First-principles data

* Al2N3Sc (space group P3m1, no. 156): r2SCAN (remark: the magnetic order is undecided) net moment 0.01 μB per atom
* Cu11Ti4Zn (space group Pm-3m, no. 221): r2SCAN net moment 0.00 μB per atom
* Cr4P3Sb2 (space group Pmn21, no. 31): r2SCAN+rVV10 net moment 0.34 μB per atom
* BBiCrPTe6 (space group P1, no. 1): r2SCAN+rVV10 (remark: the magnetic order is undecided) net moment 0.30 μB per atom
* Au3BaGaS4 (space group P21/c, no. 14): r2SCAN net moment 0.00 μB per atom
* Ni3PdPt2 (space group P4/mmm): r2SCAN net moment 0.62 μB per atom
* Al4LaRhSi2Y (space group Amm2, no. 38): r2SCAN net moment 0.00 μB per atom
* CoSi2Ta (space group Pbam, no. 55): r2SCAN (remark: the magnetic order is undecided) net moment 0.06 μB per atom
* Al2CaMnO6 (space group P21, no. 4): r2SCAN+U (remark: the magnetic order is undecided) net moment 0.00 μB per atom
* B4CaO7 (space group P41212, no. 92): HSE06 net moment 0.00 μB per atom
* Fe2O7Ti2 (space group Cm, no. 8): HSE06 net moment 0.00 μB per atom
* ScTa3N6 (space group Ia-3): r2SCAN+rVV10 net moment 0.00 μB per atom
* Ni2IrO5 (space group P-1): HSE06 net moment 0.12 μB per atom
* InN2Y (space group Cmcm, no. 63): r2SCAN net moment 0.00 μB per atom
* Ge2MgSe5 (space group C2/m, no. 12): r2SCAN+rVV10 net moment 0.00 μB per atom
* O7SnTiW (space group P21/c, no. 14): r2SCAN+rVV10 net moment 0.00 μB per atom
* In3O6W (space group P-1, no. 2): HSE06 (remark: the magnetic order is undecided) net moment 0.00 μB per atom
* BaCu3Ga5 (space group P21/m): r2SCAN net moment 0.00 μB per atom
* CoRhTe6Zr (space group P-3m1, no. 164): r2SCAN+rVV10 net moment 0.00 μB per atom
* GaSe (space group I-4, no. 82): vdW-DF-cx net moment 0.00 μB per atom
* CCr2Os (space group R-3m, no. 166): r2SCAN net moment 0.00 μB per atom
* Sc2InN3 (space group I4/mmm): r2SCAN net moment 0.00 μB per atom
* CCuSr (space group P1, no. 1): r2SCAN (remark: the magnetic order is undecided) net moment 0.01 μB per atom
* In2N4SiZn (space group Pc, no. 7): r2SCAN net moment 0.00 μB per atom
* Ca3MoO5 (space group P63/mmc): r2SCAN (remark: the magnetic order is undecided) net moment 0.00 μB per atom
* CaGe2InRu (space group I4/mmm, no. 139): r2SCAN net moment 0.00 μB per atom
* uzonite (As4S5): r2SCAN+rVV10 net moment 0.00 μB per atom
* Zr2O (space group Pnnm): r2SCAN net moment 0.00 μB per atom
* CrB-type CoY (space group Cmcm, no. 63): r2SCAN net moment 0.00 μB per atom [observed: CoY (amorphous): saturation moment per atom = 0.3 μB (film, 4.2 K)]
* PRh2 (space group Fm-3m, no. 225): r2SCAN net moment 0.00 μB per atom
* Ba3NiPd5 (space group P-3m1, no. 164): r2SCAN net moment 0.00 μB per atom
* Co2Ga2Ge2Mn2Y (space group I4mm, no. 107): r2SCAN (remark: the magnetic order is undecided) net moment 0.15 μB per atom